| formula | symmetry | case | functional | remark | result | measured |
|---|---|---|---|---|---|---|
| GeAsSe | - | In incorporated on the Ge sublattice (InGe) (site 2 of 2) in a sheet, 1 in 8 | DFT-LDA | doubtful | total magnetic moment per cell 0.944 μ_B | - |
| HfSiO4 (hafnium(IV) silicate) | Cmmm | - | GGA-PBEsol | - | harmonic mean of the directional hole effective masses 1.645 m_0; highest zone-center phonon frequency of the computed cell 853.1 cm-1 | - |
| face-centered cubic cobalt metal(111) | - | 18.3 Å film | GGA-PBEsol | - | density of electronic states g(E) within roughly 0.2 eV on either side of the Fermi level 1.076 states/eV per atom; spin polarization near E_F -71.52 %; largest local spin magnetic moment μ_spin 1.817 μ_B | - |
| AgReO4 | I41/a | (001) surface, 11.6 Å film | HSEsol | - | calculated direct band gap 3.906 eV | - |
| Nb2Cr2CN(010) | P21/m | 9.1 Å film | MACE-MPA-0 (machine-learned potential) | - | specific surface energy 2.6 J/m2 | - |
| CoPd | P3m1 | Fe incorporated on the Co sublattice (FeCo) (site 1 of 4), 25% Fe | GGA-PBEsol | - | density of electronic states g(E) within roughly 0.4 eV on either side of the Fermi level 0.969 states/eV per atom; spin polarization near E_F -60.30 %; total magnetic moment per cell 9.505 μ_B; largest local spin magnetic moment μ_spin 2.826 μ_B | - |
| B6P5N | P31m | - | MACE-MPA-0 (machine-learned potential) | - | cell volume per atom 11 A^3/atom | - |
| schafarzikite-type zinc antimonite | - | - | HSE | - | calculated largest E_g near the Fermi energy 3.816 eV; calculated energy separation between the highest filled and lowest empty states 3.816 eV | - |
| VCrO2Cl2 | - | 2D sheet | PBE+D2 | - | largest local spin magnetic moment μ_spin 2.422 μ_B | - |
| RbFe2As2(101) | I4/mmm | 3.6 Å film | GGA-PBEsol | - | electron work function 4.2 eV | - |
| α-lithium iodate(10-10) | - | 14.0 Å film | WC | - | electron affinity (EA) 3.2 eV | - |
| In4Al2P3Sb3 | P3m1 | neutral Sb vacancy (VSb) (next to 3 Al and 1 In), 36-atom cell, from the pure elements | GGA-PBEsol | - | ΔE_f 3.1 eV | - |
| Hf3Zr2N5 | C2/m | neutral Hf vacancy (VHf) (site 2 of 2), 30-atom cell | r²SCAN+SOC | - | density of electronic states g(E) within roughly 0.4 eV on either side of the Fermi level 0.231 states/eV per atom | - |
| TaW(100) | Cmmm | 9.6 Å film | r²SCAN | - | specific surface energy 3.7 J/m2 | - |
| In3AlGa2Se4Te2 | - | 2D sheet | GGA-PBEsol | doubtful | ionization energy 5.3 eV | - |
| ilmenite sodium metaniobate | - | - | HSE06@PBE | - | calculated E_g 6.1 eV | NaNbO3 (Pbcm): band gap = 3.26 eV |
| Ti2Cl3Br3 | - | Pb incorporated on the Ti sublattice (PbTi) in a sheet, 1 in 8 | r²SCAN+rVV10 | doubtful: it includes the strain energy of another functional's geometry | energy of substitution 2.4 eV | - |
| Mg2ZnO3(001) | Immm | 13.6 Å film | r²SCAN | - | calculated E_g 2.0 eV | - |
| hexagonal close-packed rhenium(11-20) | - | 9.6 Å film | GGA-PBE | - | electron work function 4.5 eV | work function = 5.08 eV (single crystal, (11-20) face, clean surface, field emission) |
| Mo (molybdenum) | - | (110) face, 20.1 Å film | PW91 | - | density of electronic states g(E) within roughly 0.2 eV on either side of the Fermi level 0.793 states/eV per atom | - |
| alpha-PtO2 | P-3m1 | sheet, 3 layers | vdW-DF-C09 | - | ionization energy 7.2 eV | - |
| alpha-cristobalite-like carbon dioxide(001) | - | 4.2 Å film | B3LYP | - | ionization energy 10.6 eV | - |
| HfTaC2 | P4/mmm | P substituting for C (next to 2 Hf and 4 Ta), 1 in 16 | r²SCAN | - | energy of substitution 1.5 eV | - |
| NbWS2Se2 | P3m1 | Sb incorporated on the Se sublattice (SbSe) (next to 3 Nb), 1 in 8 | PET-MAD-S 1.6 (machine-learned potential) | doubtful: it includes the strain energy of another functional's geometry | energy of substitution 1.9 eV | - |